Computed values

[RPBE//rev-vdW-DF2] Al(CH3)Br2 adsorbed on the Al-terminated Al3Ta(110) surface (remark: the same calculation in rev-vdW-DF2 missed its lab check on binding energies): harmonic free energy of adsorption at 10 Pa (200 °C) = 0.15 eV, harmonic free energy of adsorption at 10 Pa (300 °C) = 0.42 eV, harmonic free energy of adsorption at 10 Pa (400 °C) = 0.68 eV
[optB88-vdW//rev-vdW-DF2] CuCl adsorbate on the aluminum-terminated (001) face of θ-CuAl2 (remark: the same calculation in rev-vdW-DF2 missed its lab check on binding energies; some starts fell apart, so it may be short-lived): harmonic free energy of adsorption at 10 Pa (200 °C) = -2.14 eV, harmonic free energy of adsorption at 10 Pa (300 °C) = -1.90 eV, harmonic free energy of adsorption at 10 Pa (400 °C) = -1.66 eV
[optB88-vdW//rev-vdW-DF2] Ni(EtCp)2 adsorbed on Si-terminated NiSi2(111) (remark: the same calculation in rev-vdW-DF2 missed its lab check on binding energies): harmonic free energy of adsorption at 10 Pa (200 °C) = -0.03 eV, harmonic free energy of adsorption at 10 Pa (300 °C) = 0.29 eV, harmonic free energy of adsorption at 10 Pa (400 °C) = 0.62 eV
[rev-vdW-DF2] TaCl5 adsorbed on Si-terminated TaSi2(10-12) (remark: this method missed its lab check on binding energies): harmonic free energy of adsorption at 10 Pa (200 °C) = -0.35 eV, harmonic free energy of adsorption at 10 Pa (300 °C) = -0.06 eV, harmonic free energy of adsorption at 10 Pa (400 °C) = 0.23 eV
[optB88-vdW//rev-vdW-DF2] Ir(111)-adsorbed Si(CH3)3(OC(CF3)(CHC(CF3)(O))) (remark: the same calculation in rev-vdW-DF2 missed its lab check on binding energies): harmonic free energy of adsorption at 10 Pa (200 °C) = -0.52 eV, harmonic free energy of adsorption at 10 Pa (300 °C) = -0.18 eV, harmonic free energy of adsorption at 10 Pa (400 °C) = 0.17 eV
[r2SCAN+rVV10//rev-vdW-DF2] Si2Cl6* on the Si-terminated hexagonal MoSi2(10-11) surface (remark: the same calculation in rev-vdW-DF2 missed its lab check on binding energies): harmonic free energy of adsorption at 10 Pa (200 °C) = 0.74 eV, harmonic free energy of adsorption at 10 Pa (300 °C) = 1.00 eV, harmonic free energy of adsorption at 10 Pa (400 °C) = 1.25 eV
[RPBE//rev-vdW-DF2] CH3C(CH2)OH adsorbed on Mo(110) (remark: the same calculation in rev-vdW-DF2 missed its lab check on binding energies): harmonic free energy of adsorption at 10 Pa (200 °C) = 0.63 eV, harmonic free energy of adsorption at 10 Pa (300 °C) = 0.91 eV, harmonic free energy of adsorption at 10 Pa (400 °C) = 1.19 eV
[r2SCAN+rVV10//rev-vdW-DF2] Al(N(CH3)2)2(EtCp) adsorbed on Al/Ir-terminated IrAl(110) (remark: the same calculation in rev-vdW-DF2 missed its lab check on binding energies): harmonic free energy of adsorption at 10 Pa (200 °C) = -2.47 eV, harmonic free energy of adsorption at 10 Pa (300 °C) = -2.11 eV, harmonic free energy of adsorption at 10 Pa (400 °C) = -1.75 eV
[rev-vdW-DF2] SiI3N(C(CH3)(NCH3))(CH3) adsorbed on Si-terminated MnP-type RhSi(011) (axes b < a < c) (remark: this method missed its lab check on binding energies; a lower, chelated state may have been missed): harmonic free energy of adsorption at 10 Pa (200 °C) = 0.14 eV, harmonic free energy of adsorption at 10 Pa (300 °C) = 0.47 eV, harmonic free energy of adsorption at 10 Pa (400 °C) = 0.80 eV
[RPBE//rev-vdW-DF2] Ni(111) with adsorbed NH3 (remark: the same calculation in rev-vdW-DF2 missed its lab check on binding energies): harmonic free energy of adsorption at 10 Pa (200 °C) = 0.64 eV, harmonic free energy of adsorption at 10 Pa (300 °C) = 0.86 eV, harmonic free energy of adsorption at 10 Pa (400 °C) = 1.07 eV
[optB88-vdW//rev-vdW-DF2] SiBrCl3 on the Si-terminated (111) surface of C54-phase TiSi2 (remark: the same calculation in rev-vdW-DF2 missed its lab check on binding energies): harmonic free energy of adsorption at 10 Pa (200 °C) = 0.74 eV, harmonic free energy of adsorption at 10 Pa (300 °C) = 0.98 eV, harmonic free energy of adsorption at 10 Pa (400 °C) = 1.23 eV
[rev-vdW-DF2] CoH(PF3)4(ads) on CoAl(110) with Al/Co termination (remark: this method missed its lab check on binding energies): harmonic free energy of adsorption at 10 Pa (200 °C) = 0.84 eV, harmonic free energy of adsorption at 10 Pa (300 °C) = 1.11 eV, harmonic free energy of adsorption at 10 Pa (400 °C) = 1.38 eV